InBi (P4/nmm), +1.5% biaxial strain in the (001) plane by optB88-vdW => density of electronic states g(E) within roughly 0.2 eV on either side of the Fermi level 0.317 states/eV per atom
InAgO (P4/mmm), lattice fixed to that of InNaO by WC => density of electronic states g(E) within roughly 0.2 eV on either side of the Fermi level 0.256 states/eV per atom, Fermi-surface average of vF 5.262 10⁵ m/s
BiI (P63/mmc) by r²SCAN+D3(BJ) => density of electronic states g(E) within roughly 0.2 eV on either side of the Fermi level 1.076 states/eV per atom, Fermi-surface average of vF 4.876 10⁵ m/s, energy relative to the C2/m phase 859.0 meV atom⁻¹
tetragonal CsO2 (I4/mmm), at 1 GPa by DFT-PBE => density of electronic states g(E) within roughly 0.2 eV on either side of the Fermi level 2.185 states/eV per atom, Fermi-surface average of vF 0.894 10⁵ m/s, orientationally averaged unscreened plasma frequency 1.745 eV, intraband plasma energy for polarisation parallel to the basal plane 1.343 eV, Drude plasma energy ħω_p along the c axis 2.352 eV, (ρλ)_avg over directions 14.62 10⁻¹⁶ Ω m²
MgSnPAs (R3m) by revTPSS (remark: doubtful) => density of electronic states g(E) within roughly 0.2 eV on either side of the Fermi level 0.093 states/eV per atom
TiMoB3 (Cmcm) by WC => density of electronic states g(E) within roughly 0.2 eV on either side of the Fermi level 0.399 states/eV per atom
FeCoMnNi (Pmmm), lattice fixed to that of FeCoPtNi by LDA (VWN) => density of electronic states g(E) within roughly 0.2 eV on either side of the Fermi level 1.807 states/eV per atom, DOS spin polarization near EF 11.94 %, maximum site-projected spin moment 2.258 μ_B
HfTa2Nb2C5 (Imm2), +1% (001) biaxial strain by DFT (LDA) => density of electronic states g(E) within roughly 0.2 eV on either side of the Fermi level 0.305 states/eV per atom
HfV (P-6m2) by DFT-PBE => density of electronic states g(E) within roughly 0.2 eV on either side of the Fermi level 1.399 states/eV per atom, Fermi-surface average of vF 2.413 10⁵ m/s, DOS spin polarization near EF 48.06 %, maximum site-projected spin moment 0.950 μ_B
Rh2Sb (Fm-3m) by DFT-PBEsol => density of electronic states g(E) within roughly 0.2 eV on either side of the Fermi level 0.409 states/eV per atom, Fermi-surface average of vF 7.146 10⁵ m/s, Voigt–Reuss–Hill shear modulus 56.92 GPa, polycrystalline Young's modulus (Hill) 154.7 GPa, elastic constant C11 269.1 GPa, elastic constant C12 139.4 GPa
Ag2NiSn (Pmm2), +3% (001) biaxial strain by DFT-PBE => density of electronic states g(E) within roughly 0.2 eV on either side of the Fermi level 0.541 states/eV per atom, total energy per atom referenced to zero strain 8.757 meV atom⁻¹, mean biaxial stress (tension positive) 2.698 GPa
Ta2NbMoC3 (R3m), at 10 GPa by DFT-PBE => density of electronic states g(E) within roughly 0.2 eV on either side of the Fermi level 0.207 states/eV per atom